TaWTiRu (F-43m) / AM05 / electronic DOS in a window of about ±0.2 eV centered on the Fermi energy: 0.544 states/eV per atom / average band velocity magnitude at EF: 4.706 10⁵ m/s
Hf3TiC2N2 (P-6m2) / r²SCAN+rVV10 / electronic DOS in a window of about ±0.2 eV centered on the Fermi energy: 0.277 states/eV per atom
Y2Co4AlGa3 (Amm2) / r²SCAN+rVV10 / electronic DOS in a window of about ±0.2 eV centered on the Fermi energy: 0.560 states/eV per atom
Pt2Pd2Mg (Immm), keeping the Pt2Pd2Zn lattice / r²SCAN+D3(BJ) / electronic DOS in a window of about ±0.2 eV centered on the Fermi energy: 0.846 states/eV per atom
Ni2Ge (dinickel germanide) (P6_3/mmc), +1% (11-20) biaxial strain, out-of-plane dimension fixed / HISS / electronic DOS in a window of about ±0.2 eV centered on the Fermi energy: 0.367 states/eV per atom / E_strain: 2.928 meV per atom / mean in-plane normal stress in the tension-positive convention: 4.095 GPa
LaTa2Ru3 (P4/mmm) / r²SCAN / electronic DOS in a window of about ±0.2 eV centered on the Fermi energy: 0.613 states/eV per atom / polarization-averaged intraband plasma energy: 4.558 eV / bare in-plane plasma frequency ωp,ab: 4.748 eV / Drude plasma energy ħω_p along the c axis: 4.153 eV / orientationally averaged ρλ figure of merit: 12.58 10⁻¹⁶ Ω m² / resistivity–mean free path product in the basal plane: 12.26 10⁻¹⁶ Ω m²
Mn2CoIn (F-43m), -1.5% (111) biaxial strain, out-of-plane dimension fixed / r²SCAN+rVV10 (remark: not the ground state) / electronic DOS in a window of about ±0.2 eV centered on the Fermi energy: 0.568 states/eV per atom / average band velocity magnitude at EF: 3.768 10⁵ m/s / spin polarisation of the electronic states near the Fermi level: -28.04 % / max. atomic spin moment ms: 3.722 μ_B / E_strain: 4.977 meV per atom / mean in-plane normal stress in the tension-positive convention: -4.536 GPa
Nb2Ta (C2/m), +0.5% uniaxial strain along [100] / r²SCAN+SOC / electronic DOS in a window of about ±0.2 eV centered on the Fermi energy: 1.391 states/eV per atom / average band velocity magnitude at EF: 4.668 10⁵ m/s / E_strain: 0.213 meV per atom / uniaxial stress σ (positive in tension): 0.700 GPa
NbVS3Te (P3m1) / HSE06+D3(BJ) / electronic DOS in a window of about ±0.2 eV centered on the Fermi energy: 0.286 states/eV per atom / spin polarisation of the electronic states near the Fermi level: 68.25 % / max. atomic spin moment ms: 1.024 μ_B
AgZnIn2 (Amm2) / rev-vdW-DF2 / electronic DOS in a window of about ±0.2 eV centered on the Fermi energy: 0.326 states/eV per atom / average band velocity magnitude at EF: 11.41 10⁵ m/s
LaAuGa2 (R-3m) / HSE / electronic DOS in a window of about ±0.2 eV centered on the Fermi energy: 0.381 states/eV per atom / average band velocity magnitude at EF: 6.950 10⁵ m/s / VRH shear modulus G: 40.41 GPa / isotropic Young's modulus in the Voigt–Reuss–Hill (VRH) scheme: 103.5 GPa / second-order elastic constant C11: 162.3 GPa / second-order elastic constant C12: 63.34 GPa
Si3C (C2/m), (001) in-plane biaxial strain of +0.75% / LDA / electronic DOS in a window of about ±0.2 eV centered on the Fermi energy: 0.252 states/eV per atom / E_strain: 0.614 meV per atom / mean in-plane normal stress in the tension-positive convention: 0.911 GPa
ZrNiGeSi (Pmn2_1) / SG4 / electronic DOS in a window of about ±0.2 eV centered on the Fermi energy: 0.277 states/eV per atom
BAl3N2P2 (P3m1) / HSE / electronic DOS in a window of about ±0.2 eV centered on the Fermi energy: 0.066 states/eV per atom
CaZnSi (Imma) / GGA-PBEsol / electronic DOS in a window of about ±0.2 eV centered on the Fermi energy: 0.334 states/eV per atom / VRH shear modulus G: 47.38 GPa / isotropic Young's modulus in the Voigt–Reuss–Hill (VRH) scheme: 115.5 GPa / polarization-averaged intraband plasma energy: 5.219 eV / orientationally averaged ρλ figure of merit: 14.64 10⁻¹⁶ Ω m² / VRH Poisson's ratio: 0.219
Cd3BeN2O (P4/mmm) / GGA-PBEsol / electronic DOS in a window of about ±0.2 eV centered on the Fermi energy: 0.097 states/eV per atom
LaScS2 (R3m) / LDA (VWN) / electronic DOS in a window of about ±0.2 eV centered on the Fermi energy: 0.388 states/eV per atom
Sr2CaAl (P4/mmm) / PBEsol+SOC / electronic DOS in a window of about ±0.2 eV centered on the Fermi energy: 0.892 states/eV per atom / average band velocity magnitude at EF: 3.220 10⁵ m/s
LaNiGa (C2/m) / GGA-PBEsol / electronic DOS in a window of about ±0.2 eV centered on the Fermi energy: 0.641 states/eV per atom / VRH shear modulus G: 19.03 GPa / isotropic Young's modulus in the Voigt–Reuss–Hill (VRH) scheme: 52.73 GPa / polarization-averaged intraband plasma energy: 4.014 eV / orientationally averaged ρλ figure of merit: 14.98 10⁻¹⁶ Ω m² / VRH Poisson's ratio: 0.385
BaAlAgGe2 (I-4m2), keeping the BaMgAgGe2 lattice / HSE / electronic DOS in a window of about ±0.2 eV centered on the Fermi energy: 0.247 states/eV per atom
WAu3 (Pmmm) / optB86b-vdW / electronic DOS in a window of about ±0.2 eV centered on the Fermi energy: 0.595 states/eV per atom / average band velocity magnitude at EF: 4.456 10⁵ m/s
HfSnSe3Te (P3m1) / rVV10+SOC / electronic DOS in a window of about ±0.2 eV centered on the Fermi energy: 0.143 states/eV per atom
VCrPt4 (Pmmm), -1.5% axial strain in the [010] direction / HSE / electronic DOS in a window of about ±0.2 eV centered on the Fermi energy: 0.542 states/eV per atom / spin polarisation of the electronic states near the Fermi level: 21.06 %
SrMgAu2 (P4/mmm), keeping the CaMgAu2 lattice / r²SCAN / electronic DOS in a window of about ±0.2 eV centered on the Fermi energy: 0.427 states/eV per atom / polarization-averaged intraband plasma energy: 6.844 eV / bare in-plane plasma frequency ωp,ab: 6.901 eV / Drude plasma energy ħω_p along the c axis: 6.729 eV / orientationally averaged ρλ figure of merit: 10.14 10⁻¹⁶ Ω m² / resistivity–mean free path product in the basal plane: 10.51 10⁻¹⁶ Ω m²
Heusler FeCo2Ge (Fm-3m) / TM / electronic DOS in a window of about ±0.2 eV centered on the Fermi energy: 0.688 states/eV per atom / average band velocity magnitude at EF: 3.048 10⁵ m/s / spin polarisation of the electronic states near the Fermi level: -51.40 % / max. atomic spin moment ms: 2.932 μ_B
Ru5Cu3 (P-6m2), keeping the Ru5Pt3 lattice / GGA-PBEsol / electronic DOS in a window of about ±0.2 eV centered on the Fermi energy: 0.783 states/eV per atom
W3N2 (R-3m) / LDA / electronic DOS in a window of about ±0.2 eV centered on the Fermi energy: 0.495 states/eV per atom
MgAuZn (Pm) / HISS / electronic DOS in a window of about ±0.2 eV centered on the Fermi energy: 0.239 states/eV per atom
Mg3RhCu2 (P-3m1) / AM05 / electronic DOS in a window of about ±0.2 eV centered on the Fermi energy: 0.391 states/eV per atom
Hf4Pd (I4/mmm) / GGA-PBEsol / electronic DOS in a window of about ±0.2 eV centered on the Fermi energy: 1.054 states/eV per atom / VRH shear modulus G: 47.60 GPa / isotropic Young's modulus in the Voigt–Reuss–Hill (VRH) scheme: 126.5 GPa / second-order elastic constant C11: 200.3 GPa / second-order elastic constant C12: 75.08 GPa / second-order elastic constant C13: 109.3 GPa
Nb5Ru (P4/mmm), +1.6% uniaxial strain along [100] / mBEEF / electronic DOS in a window of about ±0.2 eV centered on the Fermi energy: 0.742 states/eV per atom / E_strain: 2.412 meV per atom / uniaxial stress σ (positive in tension): 2.933 GPa
RuPdAs (F-43m) / optB86b-vdW / electronic DOS in a window of about ±0.2 eV centered on the Fermi energy: 0.476 states/eV per atom / average band velocity magnitude at EF: 6.061 10⁵ m/s